{"compound": "Al(N(CH3)2)F2 on the Al-terminated NiAl(100) surface", "method": "rev-vdW-DF2", "zero-point energy change on adsorption [eV]": 0.02, "work function change on adsorption (one adsorbate per 1.0 nm²) [eV]": 0.11, "highest harmonic wavenumber of the adsorbate [cm-1]": 2985}
{"compound": "Al(N(CH3)2)2Cp adsorbed on Al/Cu-terminated θ-CuAl2(101)", "method": "rev-vdW-DF2", "remark": "the surface itself rearranges", "zero-point energy change on adsorption [eV]": 0.06, "net Bader charge on the adsorbate [e]": -0.46, "work function change on adsorption (one adsorbate per 1.88 nm²) [eV]": -0.90, "highest harmonic wavenumber of the adsorbate [cm-1]": 3160}